DFT results

Within SevenNet-l3i5 (machine-learned potential), Au$_{3}$YLa$_{2}$O$_{6}$ (space group C2/m) (remark: without LO-TO splitting) is found to have an ω$_{max}$(Γ) of 607 cm-1. Within MACE-MPA-0 (machine-learned potential), NbTaTi (space group P3m1) (remark: without LO-TO splitting) is found to have an ω$_{max}$(Γ) of 163 cm-1. V4Mo3Cu (space group P4/mmm) was studied in PET-OMat-S (machine-learned potential) (remark: without LO-TO splitting), where its ω$_{max}$(Γ) equals 295 cm-1. Within PET-OMat-S (machine-learned potential), Au$_{2}$SrSe$_{2}$ (space group C2/c) (remark: doubtful; without LO-TO splitting) is found to have an ω$_{max}$(Γ) of 219 cm-1. Within PBEsol, BiCuTe$_{3}$ (space group Cmc2$_{1}$) (remark: without LO-TO splitting) is found to have an ω$_{max}$(Γ) of 187 cm-1. Ba$_{2}$PH (space group P4/nmm) was studied in PBEsol (remark: without LO-TO splitting), where its ω$_{max}$(Γ) equals 953 cm-1. HfLu$_{2}$N$_{2}$S$_{2}$ (space group I4/mmm) was studied in MACE-MPA-0 (machine-learned potential) (remark: without LO-TO splitting), where its ω$_{max}$(Γ) equals 733 cm-1. ordered Mg$_{0.5}$Zn$_{0.5}$S (space group P-4m2) ((001) biaxial strain, ε$_{∥}$ = +1.5%, ε$_{⊥}$ = 0) was studied in HSE06 (remark: without LO-TO splitting), where its ω$_{max}$(Γ) equals 333 cm-1.